Calculated properties

formula, space group, case, functional, density of states within about 0.2 eV of the Fermi level [states/eV per atom]
TiNbNi2Zn2, P-3m1, at 10 GPa, LDA, 0.404